r²SCAN run on YSc2AlN4 (R-3m), neutral Al-on-Y antisite, 32-atom cell, from the pure elements finished: formation energy = 1.90 eV
r²SCAN run on Ru3RhCo3 (R3m), (11-20) surface, 5.2 Å film finished: magnetic moment = 1.17 μB per atom
PBEsol run on AuAgCu2 (Pmmm, No. 47), neutral Cu vacancy, simulation box of 32 atoms finished: density of states within about 0.4 eV of the Fermi level = 0.275 states/eV per atom
PBEsol run on InCoTiS3 (P2_1/m, No. 11), neutral In-on-Co antisite, simulation box of 36 atoms finished: density of states within about 0.4 eV of the Fermi level = 0.474 states/eV per atom, spin polarisation near the Fermi level = -15.18 %, net spin moment of the cell = 4.369 μB, largest spin moment on one atom = 0.802 μB